Ta6CN5 [P2/m, #10] was studied in GGA-PBEsol, where its average DOS within approximately ±0.4 eV of the Fermi level equals 0.366 states/eV per atom.